{"compound": "layered hexagonal (held flat) AlN with Li on 8.33% of the cation sites and P on 8.33% of the cation sites", "system": "stress-free, one quasi-random Al40Li4P4N48 cell", "method": "r2SCAN+rVV10", "effective coordination number around N": 4.3, "average bond length of N [Å]": 1.909}
{"compound": "zincblende Al₀.₇₅Sc₀.₂₅N with 2.08% of the cations replaced by Hf and 2.08% of the anions by C", "system": "stress-free, one quasi-random Al35Sc12HfCN47 cell", "method": "r2SCAN+rVV10", "effective coordination number around N": 3.9, "average bond length of N [Å]": 1.940, "effective coordination number around C": 4.0, "average bond length of C [Å]": 1.993}
{"compound": "layered hexagonal phase of Al₀.₇₅Sc₀.₂₅N with hafnium on 6.25% of the cation sites and a compensating cation-vacancy concentration of 2.08% of those sites, constrained to stay flat", "system": "clamped to the wurtzite phase's (0001) plane at +2% biaxial strain, one quasi-random Al32Sc12Hf3N48 cell", "method": "r2SCAN+rVV10", "effective coordination number around N": 4.0, "average bond length of N [Å]": 1.958}